DFT results

Calculations on an O atom (bonded to 1 In and 2 Zn; 2.99 Å from the defect) at interstitial H (charge -1; as H on metal; nearest metals Zn at 1.8 Å, In at 2.0 Å, In at 2.4 Å, Ga at 2.7 Å and Ga at 2.7 Å) in amorphous InGaZnO4 (cooled at 3 K/ps) with LAK on r2SCAN geometries (remark: such values missed their lab check; a learned potential made the glass; usually not the lowest form at this charge) yield a ¹⁷O quadrupole coupling C_Q (eQV_zz/h) of 3.27 MHz.